low-density amorphous structure of InGaZnO4 at 4.75 grams per cubic centimetre, In atom (bonded to 4 O at 1.98 to 2.12 Å), defect-free, quenched sample 4 by LAK on r²SCAN geometries (remark: such values missed their lab check, which had only other elements; a learned potential made the glass) → quadrupole coupling C_Q of ¹¹⁵In -319 MHz
a-InGaO (In:Ga = 1:5), In atom (bonded to 5 O; to 6 O without the defect; 3.16 Å from the defect) at an O vacancy holding two H (charge +2; as one H on metal and a hydroxyl; the missing O was bonded to 1 In and 3 Ga; nearest metals Ga at 1.9 Å, Ga at 2.2 Å, Ga at 2.3 Å, In at 2.5 Å and Ga at 3.6 Å) by LAK on r²SCAN geometries (remark: such values missed their lab check, which had only other elements; a learned potential made the glass) → quadrupole coupling C_Q of ¹¹⁵In 312 MHz
amorphous In-Ga-Zn-O (In:Ga:Zn = 4:2:3), In atom (bonded to 6 O; 3.13 Å from the defect) at interstitial H (charge -1; as a hydroxyl; nearest metals Zn at 2.3 Å, Zn at 2.3 Å, Zn at 2.5 Å, In at 2.7 Å and In at 3.1 Å) by DFT (r2SCAN) (remark: such values missed their lab check, which had only other elements; a learned potential made the glass; it may ionize in a larger cell; metals trap two of the electrons, and in HSE06 such forms are almost never as stable as charge +1) → quadrupole coupling C_Q of ¹¹⁵In 217 MHz, field-gradient asymmetry η 0.29
a-InZnO (In:Zn = 1:1), In atom (bonded to 6 O; 3.43 Å from the defect) at interstitial H (charge -1; as a hydroxyl; nearest metals In at 2.7 Å, In at 2.7 Å, In at 2.9 Å, In at 3.1 Å and Zn at 3.1 Å) by LAK on r²SCAN geometries (remark: such values missed their lab check, which had only other elements; a learned potential made the glass; it may ionize in a larger cell; metals trap two of the electrons, and in HSE06 such forms are almost never as stable as charge +1; includes a lasting rearrangement of the glass) → quadrupole coupling C_Q of ¹¹⁵In 148 MHz
amorphous In-Ga-Zn-O (In:Ga:Zn = 1:3:2), In atom (bonded to 5 O; 3.68 Å from the defect) at interstitial H (charge -1; as H on metal; nearest metals Ga at 1.6 Å, Ga at 2.5 Å, Zn at 2.8 Å, Zn at 2.9 Å and Zn at 3.4 Å) by HSE06 on r²SCAN geometries (remark: such values missed their lab check, which had only other elements; a learned potential made the glass; usually not the lowest form at this charge; includes a lasting rearrangement of the glass) → quadrupole coupling C_Q of ¹¹⁵In -334 MHz
amorphous In-Ga oxide (In:Ga = 3:1), In atom (bonded to 6 O at 2.08 to 2.32 Å), defect-free, quenched sample 4 by HSE06 on r²SCAN geometries (remark: such values missed their lab check, which had only other elements; a learned potential made the glass) → quadrupole coupling C_Q of ¹¹⁵In -169 MHz
a-InGaO (In:Ga = 1:1), In atom (bonded to 6 O; to 5 O without the defect; 2.75 Å from the defect) at an O vacancy holding two H (charge +2; as one H on metal and a hydroxyl; the missing O was bonded to 2 In and 1 Ga; nearest metals Ga at 1.9 Å, In at 2.3 Å, In at 2.3 Å, Ga at 3.6 Å and In at 3.7 Å) by HSE06 on r²SCAN geometries (remark: such values missed their lab check, which had only other elements; a learned potential made the glass) → quadrupole coupling C_Q of ¹¹⁵In 336 MHz
amorphous In-Zn oxide (In:Zn = 5:1), In atom (bonded to 5 O and 1 H; to 5 O without the defect; 2.34 Å from the defect) at an O vacancy holding two H (charge 0; as two H on metals; the missing O was bonded to 3 In; nearest metals In at 2.0 Å, In at 2.1 Å, In at 2.3 Å, In at 2.8 Å and In at 3.3 Å) by LAK on r²SCAN geometries (remark: such values missed their lab check, which had only other elements; a learned potential made the glass) → quadrupole coupling C_Q of ¹¹⁵In 237 MHz
amorphous In-Ga-Zn-O (In:Ga:Zn = 4:1:1), In atom (bonded to 6 O; to 5 O without the defect; 3.49 Å from the defect) at interstitial H (charge -1; as a hydroxyl; nearest metals Zn at 2.3 Å, In at 2.5 Å, In at 2.6 Å, In at 2.6 Å and In at 2.8 Å) by DFT (r2SCAN) (remark: such values missed their lab check, which had only other elements; a learned potential made the glass; it may ionize in a larger cell; metals trap two of the electrons, and in HSE06 such forms are almost never as stable as charge +1) → quadrupole coupling C_Q of ¹¹⁵In 271 MHz, field-gradient asymmetry η 0.41
amorphous In-Ga-Zn-O (In:Ga:Zn = 3:1:1), In atom (bonded to 6 O at 2.11 to 2.37 Å), defect-free, quenched sample 4 by HSE06 on r²SCAN geometries (remark: such values missed their lab check, which had only other elements; a learned potential made the glass) → quadrupole coupling C_Q of ¹¹⁵In 174 MHz
non-crystalline In2O3, In atom (bonded to 6 O; 3.74 Å from the defect) at an O vacancy holding one H (charge +1; as H on metal; the missing O was bonded to 3 In; nearest metals In at 1.9 Å, In at 2.0 Å, In at 2.9 Å, In at 3.6 Å and In at 3.7 Å) by HSE06 on r²SCAN geometries (remark: such values missed their lab check, which had only other elements; a learned potential made the glass) → quadrupole coupling C_Q of ¹¹⁵In 117 MHz
amorphous In-Ga-Zn-O (In:Ga:Zn = 2:1:3), In atom (bonded to 6 O; 2.74 Å from the defect) (the higher in coupling of 2 such) at interstitial H (charge -1; as a hydroxyl; nearest metals Zn at 2.4 Å, Ga at 2.5 Å, In at 2.7 Å, In at 2.7 Å and In at 2.7 Å) by DFT (r2SCAN) (remark: such values missed their lab check, which had only other elements; a learned potential made the glass; metals trap two of the electrons, and in HSE06 such forms are almost never as stable as charge +1; includes a lasting rearrangement of the glass) → quadrupole coupling C_Q of ¹¹⁵In 117 MHz, field-gradient asymmetry η 0.75